DFT results

Crystal; Symmetry; expt.; Method; Computed bandgap energy [eV]
Sr2Nb2O7; Cmc21; band gap = 3.9 eV (layered perovskite); G0W0 with spin-orbit coupling; 4.63